First-principles data

With SevenNet-0 (machine-learned potential), we obtain for CuTiCrS4 (Imma) a ΔE_mix vs. Fd-3m CuTi2S4 and Fd-3m CuCr2S4 of -8.920 meV per atom.